[HSE06+BSE] SrTiP2O8 [No. 12]: binding energy Eb of the lowest-energy direct exciton = 1.169 eV, lowest dipole-allowed exciton energy = 3.394 eV, BSE refractive index at 589 nm = 1.975